Computed values

When an O atom (bonded to 2 Ge at 1.72 to 1.79 Å with an angle of 136°; 4.2 Å from the defect's centre; 1.5 Å into the amorphous GeO2 from the interface) at interstitial H (charge -1; 3.9 Å into the amorphous GeO2 from the interface) in a stack of Ge(001)–GeO₂ interface is calculated with r2SCAN ΔSCF on HSE06 geometries (remark: atoms' shifts narrowly missed their lab check; one small model of the interface; a bond of the stack has broken), the O 1s binding energy shift relative to the average inside the defect-free amorphous GeO₂ is -1.05 eV.
We ran HSE06 ΔSCF on r2SCAN geometries on an O atom (neighbours Ga at 1.86 Å (which has 4 O), Zn at 2.00 Å (4 O), Zn at 2.01 Å (2 O), Zn at 2.31 Å (4 O); 2.87 Å from the defect) at an O vacancy with one H 2.3 Å away (charge -1; as H on metal; the missing O was bonded to 1 Ga and 3 Zn; the metals nearest to the vacant site are Zn at 1.3 Å, Ga at 1.5 Å, Zn at 2.0 Å, Zn at 2.4 Å and Zn at 3.5 Å) in Ga-Zn-O in the amorphous phase (Ga:Zn at. ratio 1:5) (remark: not checked against measurements; a learned potential made the glass; metals trap two of the electrons, and in HSE06 such forms are almost never as stable as charge +1; without the cell's charged background, about 0.2 eV higher per unit of positive charge) and found that its EB(O 1s) − ⟨EB(O 1s, defect-free film)⟩ is 0.25 eV.
When an O atom (neighbours Ga at 1.87 Å (which has 4 O), Ga at 1.92 Å (5 O), In at 2.10 Å (6 O); 2.48 Å from the defect) at an O vacancy (charge +2; the missing O was bonded to 1 In and 2 Ga; nearest metals Ga at 2.1 Å, In at 2.2 Å, Ga at 2.6 Å, Ga at 2.8 Å and In at 3.6 Å) in In-Ga-O in the amorphous phase (In:Ga at. ratio 2:1) is calculated with HSE06 ΔSCF on r2SCAN geometries (remark: not checked against measurements; a learned potential made the glass; includes a lasting rearrangement of the glass; without the cell's charged background, about 0.2 eV higher per unit of positive charge), the EB(O 1s) − ⟨EB(O 1s, defect-free film)⟩ is 0.48 eV.
When an O atom (neighbours Zn at 1.85 Å (which has 4 O), Zn at 1.94 Å (5 O), In at 2.16 Å (4 O); 3.3 Å from the defect) at an O vacancy holding one H (charge -1; as H on metal; the missing O was bonded to 3 In; nearest metals In at 2.1 Å, In at 2.6 Å, In at 2.6 Å, Ga at 2.6 Å and Ga at 3.1 Å) in non-crystalline In–Ga–Zn oxide with [In]:[Ga]:[Zn] = 2:1:3 is calculated with HSE06 ΔSCF on r2SCAN geometries (remark: not checked against measurements; a learned potential made the glass; the structure isn't a minimum in HSE06; it may ionize in a larger cell; metals trap two of the electrons, and in HSE06 such forms are almost never as stable as charge +1; without the cell's charged background, about 0.2 eV higher per unit of positive charge), the EB(O 1s) − ⟨EB(O 1s, defect-free film)⟩ is -0.95 eV.
We ran PBEsol ΔSCF on HSE06 geometries on an O atom (bonded to 2 Si at 1.63 to 1.64 Å with an angle of 151°; 2.0 Å from the defect's centre; 0.1 Å into the Si from the Si/SiO2 interface at the channel's lower face) at a Si dangling bond (backed by two Si and one O) with added F (charge 0; at the Si/SiO2 interface at the channel's lower face) in a stack of HfO2/SiO2 on Si(001) (model 2) (remark: atoms' shifts narrowly missed their lab check; one small model of the interface) and found that its O 1s binding energy shift with respect to the same atom without the defect is 0.14 eV, its initial-state contribution to the O 1s core-level shift relative to the same atom without the defect is 0.11 eV and its final-state term of ΔEB(O 1s) relative to the same atom in the defect-free model is 0.03 eV.
We ran r2SCAN ΔSCF on HSE06 geometries on an O atom (bonded to 3 Al at 1.73 to 1.89 Å; 2.9 Å from the defect's centre; 3.2 Å into the amorphous Al2O3 from the interface) at an O vacancy with added N (charge -1; 5.3 Å into the amorphous Al2O3 from the interface) in a stack of amorphous Al₂O₃ on an amorphous In₃GaZn₂O₈ substrate (remark: atoms' shifts narrowly missed their lab check; one small model of the interface) and found that its O 1s binding energy shift relative to the average inside the defect-free amorphous Al₂O₃ is -0.74 eV.
We ran HSE06 ΔSCF on an O atom (bonded to 1 Si at 1.64 Å and 1 As at 1.83 Å with an angle of 110°; bonded to the added As; 0.9 Å into the amorphous Si3N4 from the interface) at a Si dangling bond (backed by two N and one O) with As in place of the Si (charge -1; spin moment 1 μB; 0.1 Å into the amorphous Si3N4 from the interface) in a stack of SiO₂/Si₃N₄ interface (remark: atoms' shifts narrowly missed their lab check; one small model of the interface; the mean of any spin-split line) and found that its O 1s binding energy shift with respect to the same atom without the defect is -1.57 eV.
We ran HSE06 ΔSCF on r2SCAN geometries on an O atom (neighbours Ga at 1.87 Å (which has 4 O), Ga at 1.95 Å (5 O), Ga at 1.98 Å (4 O); 2.55 Å from the defect) at an O vacancy holding one H (charge -1; as H on metal; the missing O was bonded to 3 Ga; nearest metals Ga at 1.6 Å, Ga at 1.7 Å, Ga at 2.2 Å, Ga at 3.2 Å and Ga at 3.3 Å) in Ga-Zn-O in the amorphous phase (Ga:Zn at. ratio 5:1) (remark: not checked against measurements; a learned potential made the glass; metals trap two of the electrons; without the cell's charged background, about 0.2 eV higher per unit of positive charge) and found that its EB(O 1s) − ⟨EB(O 1s, defect-free film)⟩ is -0.27 eV.
We ran r2SCAN ΔSCF on an O atom (neighbours Ga at 1.86 Å (which has 4 O), Ga at 2.02 Å (5 O), In at 2.12 Å (6 O), In at 2.18 Å (6 O)) in non-crystalline In–Ga–Zn oxide with [In]:[Ga]:[Zn] = 3:2:1 (defect-free, quenched sample 5) (remark: not checked against measurements; a learned potential made the glass) and found that its EB(O 1s) − ⟨EB(O 1s, defect-free film)⟩ is 0.40 eV.
We ran r2SCAN ΔSCF on a complex of substitutional niobium on the hafnium site and a vacancy on the hafnium sublattice in m-HfO₂ (charge -3, atom: O with 2 Hf at 1.93 to 2.00 Å, 2.1 Å from the defect) (remark: such values missed their lab check) and found that its O 1s core-level shift relative to the same site in the perfect crystal is -1.62 eV, its O 1s core-level binding energy shift relative to the average over O sites in the perfect crystal is -1.87 eV, its initial-state O 1s binding-energy shift with respect to the corresponding site in the pristine crystal is -1.49 eV and its final-state term of the O 1s CLS (referenced to the equivalent site in the defect-free bulk) is -0.13 eV.
We ran r2SCAN ΔSCF on an O atom (of a hydroxyl; neighbours In at 2.17 Å (which has 6 O), In at 2.21 Å (5 O), In at 2.38 Å (6 O); H at 0.971 Å; 0.97 Å from the defect) at interstitial H (charge +1; as a hydroxyl; nearest metals In at 2.7 Å, In at 2.7 Å, In at 2.7 Å, In at 3.2 Å and In at 3.8 Å) in amorphous In₂O₃ (remark: a learned potential made the glass; the structure isn't a minimum in HSE06; without the cell's charged background, about 0.2 eV higher per unit of positive charge) and found that its EB(O 1s) − ⟨EB(O 1s, defect-free film)⟩ is 2.06 eV.
When an O atom (in C5H7O2; bonded to C, and to Y of the surface) of reacted acetylacetone (enol) (split into C5H7O2 (on Y) and H (on O)) on uncovered (111) face of Y₂O₃ in its bixbyite form (coverage 0.52 per nm²) is calculated with HSE06 ΔSCF on r2SCAN+rVV10 geometries (remark: not checked against measurements; other products may be lower), the O 1s core-electron binding energy (CEBE) shift referenced to O attached to C in an isolated Hacac molecule is -0.62 eV.
We ran r2SCAN ΔSCF on HSE06 geometries on an O atom (bonded to 2 Si at 1.63 to 1.66 Å with an angle of 118°; 5.2 Å from the defect's centre; 1.2 Å into the amorphous SiO2 from the interface) at an O vacancy (charge 0; 2.5 Å into the monoclinic HfO2 from the interface) in a stack of monoclinic HfO₂(001) slab supported on non-crystalline SiO₂ (remark: atoms' shifts narrowly missed their lab check; one small model of the interface) and found that its O 1s binding energy shift with respect to the same atom without the defect is -0.05 eV.
When an O atom (bonded to H and C, and to Al of the surface) of intact adsorbed acetylacetone (enol) on bare amorphous Al₂O₃ substrate (coverage 0.90 per nm²) is calculated with PBEsol ΔSCF on r2SCAN+rVV10 geometries (remark: not checked against measurements; one small patch, and a learned potential made the glass; at best metastable, as a reacted form is lower), the oxygen 1s core-level binding-energy shift relative to O bonded to H and C in gaseous Hacac is 0.54 eV.
We ran LAK ΔSCF on r2SCAN geometries on a hydroxyl's O at interstitial H (charge +1) in non-crystalline In–Ga–Zn oxide with [In]:[Ga]:[Zn] = 1:4:1 (remark: a learned potential made the glass; without the cell's charged background, about 0.2 eV higher per unit of positive charge; some sites include a lasting rearrangement of the glass) and found that its O 1s XPS binding-energy shift from the element's mean in the defect-free film (32-site average) is 1.52 eV, its lowest of 32 site-resolved oxygen 1s binding-energy shifts, with the oxygen mean in the defect-free film taken as zero is 0.73 eV, its ΔBE(O 1s) relative to the O mean in the defect-free film (max of 32 sites) is 2.28 eV, its avg. ΔBE(O 1s) (7 sites bonded to 2 Ga, vs. mean O BE of the defect-free film) is 1.61 eV, its average O 1s BE shift for the 6 sites with 1 Ga and 1 Zn nearest neighbors (vs. the O mean in the defect-free film) is 1.56 eV and its average O 1s BE shift for the 6 sites with 1 In and 1 Ga nearest neighbors (vs. the O mean in the defect-free film) is 1.47 eV.
We ran r2SCAN ΔSCF on r2SCAN+rVV10 geometries on an O atom (in Cl2HOTi; bonded to H and Ti, and to Ti of the surface) of the adsorbed product of the step O-TiCl3* + H2O → O-TiCl2(OH)* + HCl (earlier: TiCl4 binds at O-H and loses Cl as HCl) on hydroxylated anatase TiO₂(001) at a terminal OH coverage of 4.7 nm⁻² (coverage 0.78 per nm²) (remark: not checked against measurements; the real surface's full reconstruction is left out; the product may have lower forms) and found that its O 1s chemical shift referenced to the oxygen atom bonded to 2 H in the free H₂O molecule is -2.54 eV and its initial-state contribution to the O 1s core-level shift relative to O bonded to 2 H in gas-phase H₂O is 1.07 eV.
When substitutional silver on the zirconium site in monoclinic ZrO₂ (charge -3, atom: O with 2 Zr at 1.95 to 2.05 Å and 1 Ag at 2.26 Å, 2.3 Å from the defect) is calculated with r2SCAN ΔSCF (remark: such values missed their lab check), the O 1s core-level shift relative to the same site in the perfect crystal is -1.09 eV, the O 1s core-level binding energy shift relative to the average over O sites in the perfect crystal is -1.31 eV, the initial-state O 1s binding-energy shift with respect to the corresponding site in the pristine crystal is -0.96 eV and the final-state term of the O 1s CLS (referenced to the equivalent site in the defect-free bulk) is -0.13 eV.
When an O atom (neighbours Ga at 1.80 Å (which has 3 O), Ga at 1.83 Å (4 O), Ga at 2.17 Å (5 O); 2.6 Å from the defect) at an O vacancy holding two H (charge 0; as two H on metals; the missing O was bonded to 3 Ga; nearest metals Ga at 1.8 Å, Ga at 1.9 Å, Ga at 2.0 Å, Ga at 2.8 Å and Ga at 3.2 Å) in amorphous Ga₂O₃ is calculated with HSE06 ΔSCF on r2SCAN geometries (remark: not checked against measurements; a learned potential made the glass), the EB(O 1s) − ⟨EB(O 1s, defect-free film)⟩ is -0.24 eV.
When an O atom (bonded to 1 B at 1.35 Å and 1 Si at 1.60 Å with an angle of 151°; bonded to the added B; 4.2 Å into the amorphous SiO2 from the interface) at a Si dangling bond (backed by three O) with B in place of the Si (charge 0; 4.1 Å into the amorphous SiO2 from the interface) in a stack of SiO₂/Si₀.₇₅Ge₀.₂₅(110) system with the in-plane lattice parameter fixed to that of Si is calculated with r2SCAN ΔSCF on HSE06 geometries (remark: atoms' shifts narrowly missed their lab check; one small model of the interface), the O 1s binding energy shift with respect to the same atom without the defect is 0.24 eV.
We ran PBEsol ΔSCF on r2SCAN geometries on a complex of substitutional hafnium on the lanthanum site and a vacancy on the lanthanum sublattice in A-La₂O₃ (charge 0, on the O site with 4 La at 2.37 to 2.45 Å, atom: O with 3 La at 2.28 to 2.32 Å, 2.5 Å from the defect) (remark: such values missed their lab check) and found that its O 1s core-level shift relative to the same site in the perfect crystal is -0.44 eV and its O 1s core-level binding energy shift relative to the average over O sites in the perfect crystal is -0.31 eV.
We ran PBEsol ΔSCF on HSE06 geometries on an O atom (bonded to 3 Al at 1.73 to 2.03 Å; 3.3 Å from the defect's centre; 2.5 Å into the amorphous Al2O3 from the interface) at a Si dangling bond (backed by two Si and one O) (charge -1; 0.6 Å into the Si from the interface) in a stack of Al2O3 on Si(001) (remark: atoms' shifts narrowly missed their lab check; one small model of the interface) and found that its O 1s binding energy shift relative to the average inside the defect-free amorphous Al₂O₃ is -1.42 eV, its initial-state (IS) core-level shift ΔEIS of O 1s, with the mean binding energy inside the defect-free amorphous Al₂O₃ taken as zero is -1.06 eV and its core-hole screening part of the oxygen 1s XPS peak shift from the mean position inside the defect-free amorphous Al₂O₃ layer is -0.36 eV.
When an O atom (neighbours Ga at 1.84 Å (which has 4 O), Ga at 1.86 Å (4 O), Zn at 1.95 Å (4 O)) in Ga-Zn-O in the amorphous phase (Ga:Zn at. ratio 1:1) (defect-free, quenched sample 6) is calculated with LAK ΔSCF on r2SCAN geometries (remark: not checked against measurements; a learned potential made the glass), the EB(O 1s) − ⟨EB(O 1s, defect-free film)⟩ is 0.42 eV.
When an O atom (bonded to 2 Si at 1.61 to 1.65 Å with an angle of 125°; 2.4 Å from the defect's centre; 3.6 Å into the amorphous SiO2 from the interface) at interstitial H (charge -1; 2.0 Å into the amorphous SiO2 from the interface) in a stack of SiO2 on Si0.5Ge0.5(001) strained to Si is calculated with HSE06 ΔSCF (remark: atoms' shifts narrowly missed their lab check; one small model of the interface; the alloy is an ordered stand-in), the O 1s binding energy shift relative to the average inside the defect-free amorphous SiO₂ is -1.06 eV.
We ran HSE06 ΔSCF on r2SCAN geometries on an O atom (neighbours Ga at 1.82 Å (which has 4 O), Ga at 1.90 Å (3 O), Zn at 1.97 Å (4 O); 2.62 Å from the defect) at an O vacancy holding one H (charge +1; as H on metal; the missing O was bonded to 1 Ga and 2 Zn; nearest metals Zn at 1.8 Å, Ga at 1.8 Å, Ga at 2.8 Å, Zn at 2.9 Å and Zn at 3.4 Å) in non-crystalline In–Ga–Zn oxide with [In]:[Ga]:[Zn] = 1:3:6 (remark: not checked against measurements; a learned potential made the glass; without the cell's charged background, about 0.2 eV higher per unit of positive charge) and found that its EB(O 1s) − ⟨EB(O 1s, defect-free film)⟩ is -0.07 eV.
We ran HSE06 ΔSCF on an O atom (bonded to 2 Hf at 1.85 to 2.07 Å with an angle of 126°; 4.2 Å from the defect's centre; 2.5 Å into the amorphous HfO2 from the interface) at an O vacancy (charge +2; 3.2 Å into the amorphous HfO2 from the interface) in a stack of Si(001)–HfO₂ interface (remark: atoms' shifts narrowly missed their lab check; one small model of the interface; not converged with the cell's size) and found that its O 1s binding energy shift with respect to the same atom without the defect is 1.14 eV.
When an O atom (in C3H8O3V; bonded to C and V) of the adsorbed product of the step O-VO(OiPr)2* + H2O → O-VO(OH)(OiPr)* + iPrOH (earlier: VO(OiPr)3 binds at O-H and loses OiPr as iPrOH) on α-cristobalite SiO₂(101) surface with 4.9 single silanol groups per nm² (coverage 0.61 per nm²) is calculated with r2SCAN ΔSCF on r2SCAN+rVV10 geometries (remark: not checked against measurements; the product may have lower forms), the core-level O 1s binding-energy shift (relative to O bonded to C and V in gaseous VO(OiPr)3) is 0.70 eV, the initial-state part of the O 1s shift (relative to O bonded to C and V in gaseous VO(OiPr)3) is 1.25 eV and the final-state (screening) part of the O 1s shift (relative to O bonded to C and V in gaseous VO(OiPr)3) is -0.55 eV.
We ran HSE06 ΔSCF on r2SCAN geometries on an O atom (neighbours Ga at 1.85 Å (which has 4 O), Zn at 1.96 Å (4 O), In at 2.17 Å (6 O), In at 2.43 Å (4 O); 3.01 Å from the defect) at an O vacancy with one H 2.5 Å away (charge -1; as H on metal; the missing O was bonded to 3 In and 1 Ga; the metals nearest to the vacant site are Ga at 1.6 Å, In at 2.1 Å, In at 2.2 Å, In at 2.4 Å and In at 3.6 Å) in non-crystalline In–Ga–Zn oxide with [In]:[Ga]:[Zn] = 10:1:1 (remark: not checked against measurements; a learned potential made the glass; the structure isn't a minimum in HSE06; metals trap two of the electrons, and in HSE06 such forms are almost never as stable as charge +1; without the cell's charged background, about 0.2 eV higher per unit of positive charge) and found that its EB(O 1s) − ⟨EB(O 1s, defect-free film)⟩ is 0.21 eV.
When an O atom (bonded to 2 Si at 1.62 Å with an angle of 132°; 3.2 Å from the defect's centre; 3.0 Å into the amorphous SiO2 from the interface) at a Si dangling bond (backed by three Si, a model of the Pb1 centre) with added CH3 (charge 0; 0.5 Å into the amorphous SiO2 from the interface) in a stack of Si(001)–SiO₂ interface is calculated with HSE06 ΔSCF (remark: atoms' shifts narrowly missed their lab check; one small model of the interface), the O 1s binding energy shift relative to the average inside the defect-free amorphous SiO₂ is -0.21 eV.
We ran PBEsol ΔSCF on r2SCAN geometries on a complex of substitutional lanthanum on the zirconium site and a vacancy on the oxygen sublattice in ordered Hf₀.₅Zr₀.₅O₂ (Pc) (polar orthorhombic phase, Hf and Zr in alternate (001) planes, charge +1, on the O site with 2 Zr at 2.04 to 2.16 Å and 1 Hf at 2.13 Å, atom: O with 2 Hf at 2.10 to 2.22 Å, 1 Zr at 2.17 Å and 1 La at 2.45 Å, 2.4 Å from the defect) (remark: such values missed their lab check) and found that its O 1s core-level shift relative to the same site in the perfect crystal is -0.25 eV and its O 1s core-level binding energy shift relative to the average over O sites in the perfect crystal is -0.02 eV.
When a complex of substitutional nitrogen on the oxygen site and a vacancy on the oxygen sublattice in rhombohedral LaAlO₃ (charge -1, atom: O with 2 Al at 1.88 to 1.92 Å and 4 La at 2.52 to 2.81 Å, 2.7 Å from the defect) is calculated with PBEsol ΔSCF on r2SCAN geometries (remark: such values missed their lab check), the O 1s core-level binding energy shift from the defect-free crystal is -0.21 eV.
We ran r2SCAN ΔSCF on HSE06 geometries on an O atom (bonded to 1 H at 0.96 Å, 2 Zn at 2.10 to 2.14 Å and 1 In at 2.28 Å; bonded to the added H; 2.5 Å into the amorphous InGaZn4O7 from the interface) at an O vacancy with added 2 H (charge +4; 1.0 Å into the amorphous InGaZn4O7 from the interface) in a stack of amorphous HfO₂ on an amorphous InGaZn₄O₇ substrate (remark: atoms' shifts narrowly missed their lab check; one small model of the interface; includes a wider rearrangement of the stack; the passivant doesn't stay bonded at the defect) and found that its O 1s binding energy shift with respect to the same atom without the defect is 2.68 eV.
We ran LAK ΔSCF on r2SCAN geometries on a hydroxyl's O at interstitial H (charge -1; with two electrons trapped on metals) in amorphous InGaZnO4 of low density (5.24 g/cm³) (remark: a learned potential made the glass; without the cell's charged background, about 0.2 eV higher per unit of positive charge; some sites may ionize in a larger cell; some sites aren't minima in HSE06; most sites include a lasting rearrangement of the glass; most sites are probably less stable than at charge +1) and found that its average O 1s BE shift for the 7 sites with 1 In and 1 Zn nearest neighbors (vs. the O mean in the defect-free film) is 0.90 eV and its average O 1s BE shift for the 4 sites with 1 In and 2 Zn nearest neighbors (vs. the O mean in the defect-free film) is 1.36 eV.